First-principles data

- model 2 of the a-SiO₂/a-InGaZnO₄ interface with a nearby oxygen vacancy, 1.2 Å into the a-InGaZnO₄ from interface 1: DFT-HSE06 (remark: one site in one model; one charge is only metastable; the defect moves or rebonds away from this site; a lower state of another sort isn't counted; an unsure charge correction; a lower structure may be missing; this method missed its lab check) transition level above valence band of amorphous InGaZnO4 (+2/+1) 4.56 eV
- SiHCl₃_ad on the NiSi(111) facet terminated by both Ni and Si and already bearing CO at a surface density of 8.6 nm⁻², periodic surface cell of 1.16 square nanometres: r2SCAN+rVV10//rev-vdW-DF2 (remark: the same calculation in rev-vdW-DF2 missed its lab check on clean surfaces; the surface itself rearranges) adsorption energy (negative if bound) -0.42 eV, change in adsorption energy from the clean surface (positive if weaker) 0.00 eV
- H interstitial near where Al₂SiO₅ meets the (0001) face of GaN, 2.5 Å into the amorphous Al2SiO5 from interface 1, the Ga face, (0001), of GaN against Al2SiO5, bonded to 1 O at charge +1, bonded to 1 Al + 1 Si at charge -1: HISS (remark: one site in one model; includes a wider rearrangement of the stack; the same calculation in HSE06 missed its lab check) effective correlation energy U (charge 0) -3.96 eV
- wurtzite ZnO (space group P6₃mc), silver–aluminum defect pair (Ag_Zn–Al_Zn), charge +1, spin 1/2, about C1 symmetry, nucleus: Zn with 4 O at 1.95 to 2.03 Å, 3.35 Å from the atom with the most spin: DFT-HSE06 (remark: the isotropic part lacks core polarization) isotropic ⁶⁷Zn hyperfine coupling a -8.10 MHz, axial ⁶⁷Zn hyperfine coupling b (A∥ = a + 2b) -0.95 MHz